Q: What does r²SCAN give for rhombohedral Sr3KSbO6 (#167) (elements: metals)?
A: The lowest formation energy of an A_B + B_A antisite defect pair is 0.49 eV.